{"formula": "Cs₂LiPuCl₆", "sg": "Fm3̄m, no. 225", "xc": "r²SCAN+U", "nearest neighbours (Li–Cl) [Å]": 2.60, "nearest neighbours (Pu–Cl) [Å]": 2.72, "nearest neighbours (Cs–Cl) [Å]": 3.76}
{"formula": "Sr4Pt3Au", "sg": "Pmm2", "xc": "r²SCAN", "nearest neighbours (Pt–Au) [Å]": 2.82, "nearest neighbours (Pt–Pt) [Å]": 2.83, "nearest neighbours (Sr–Pt) [Å]": 3.12}
{"formula": "ordered Ga₀.₂Al₀.₈Sb", "sg": "Imm2, no. 44", "xc": "r²SCAN+rVV10", "nearest neighbours (Ga–Sb) [Å]": 2.65, "nearest neighbours (Al–Sb) [Å]": 2.66}
{"formula": "Sr3Mg2Bi4", "sg": "C2/m", "xc": "r²SCAN+rVV10", "nearest neighbours (Mg–Bi) [Å]": 2.91, "nearest neighbours (Sr–Bi) [Å]": 3.41}